crystal  system  theory  remark  piezoelectric charge coefficient (d31) [pm/V]  piezoelectric charge coefficient (d32) [pm/V]  piezoelectric charge coefficient (d15) [pm/V]  piezoelectric charge coefficient (d24) [pm/V]
polar orthorhombic (Pca21) Hf0.25Zr0.75O2 with Sc on 12.5% of the cation sites and compensating vacancies on 3.12% of the O sites  stress-free, one quasi-random Zr21Hf7Sc4O62 cell, single domain, axis 1 the long one and 3 along the polarization as counted from fluorite  HSE06  not checked against measurements; the polar phase is strongly distorted  0.9  -3.6  -0.5  9.2
polar Pca2₁ ZrO2 with cation-site V and anion-site N fractions of 3.12% and 1.56% respectively  stress-free, one Zr31VO63N SQS, monodomain, 1 = long axis, 3 = polarization direction with fluorite as the nonpolar reference  r2SCAN+rVV10  not checked against measurements  -4.1  -3.4  -4.2  8.6
europium-doped ZrO2 in the polar Pca2_1 phase, Eu on 12.5% of cation sites with compensating V_O on 3.12% of O sites  stress-free, one Zr28Eu4O62 SQS, monodomain, 1 = long axis, 3 = polarization direction with fluorite as the nonpolar reference  PBEsol  not checked against measurements; a more distorted form of the stress-free polar phase is lower  1.9  -2.8  0.6  13.7